Task: estimate the r²SCAN+rVV10 result for TiCoS2 (P-31m).
Answer: formation energy -1.15 eV/atom

Q: What does GGA-PBEsol give for ordered CdTe0.25S0.75 (P-43m, No. 215)?
A: The formation energy is -0.55 eV/atom.

Q: What does vdW-DF3-opt1 give for LaCuPdAu (Pmmm, No. 47)?
A: The formation energy is -0.33 eV/atom.

Task: estimate the AM05 result for RbLi2F3 (Immm) (remark: doubtful: it relaxed to a cell whose proportions differ from the given one's by over 8%).
Answer: min. optical phonon freq. at Γ (imag. as negative) 85.27 cm⁻¹